PBEsol predicts that Hf4C2TeSe (space group R3m) (2 + 2 superlattice) has a density of states within about 0.4 eV of the Fermi level of 0.157 states/eV per atom.
LAK gives BaSr3In4As2P2 (space group I4mm) (1 + 1 superlattice) a density of states within about 0.4 eV of the Fermi level of 0.248 states/eV per atom.